Calculated properties

[HSE06 (free layers: 2, layers: 4)] oxygen on Ir(111): O adsorption energy at 1/4 ML = -1.84 eV, O adsorption energy from 1/4 to 1/2 ML = -1.37 eV, O adsorption energy from 1/2 to 1 ML = -0.527 eV, change in work function at 1/4 ML = 0.21 eV